Simulation summary

Compound  Space group  Case  Functional  Result
hexagonal MoReS$_2$Se$_2$  P$\bar{6}$m2  under uniaxial strain of +1% in the [1$\bar{1}$00] direction  PBE+D3(BJ)  computed band gap 0.00 eV
GeSi3C4  P3m1  -  GFN1-xTB (tight binding)  lowest optical phonon at the zone centre (negative if imaginary) 132.2 cm⁻¹
w-BN  P63mc  -3% biaxial strain in the (10-10) plane, other dimensions held  DFT (PBEsol)  mean distance to the nearest neighbour 1.527 Å; shortest distance from N to its first shell of neighbours 1.527 Å; longest distance from N to its first shell of neighbours 1.547 Å
Sc2O3  Pna21  -  DFT (PBEsol)  hole mass (harmonic mean over directions) 2.454 m_e
GeBi$_2$S$_4$  -  2D sheet  DFT (LDA)  mean distance to the nearest neighbour 2.667 Å; height between the outermost atoms 9.851 Å; lattice constant a 3.861 Å; mean distance from the Bi site to its 6 nearest neighbours 2.807 Å
orthorhombic ordered InP$_{0.25}$As$_{0.75}$  Cmm2  +1.2% isotropic strain within the (100) plane  GFN1-xTB (tight binding)  energy relative to the unstrained cell 1.963 meV/atom; mean in-plane stress, positive in tension 0.969 GPa
orthorhombic ordered Hf$_{0.75}$Zr$_{0.25}$O$_2$  Amm2  -  GW (G₀W₀@PBE)  computed smallest direct gap 6.161 eV
NbCu  P4/mmm  -  DFT (PBE)  lowest optical phonon at the zone centre (negative if imaginary) 172.4 cm⁻¹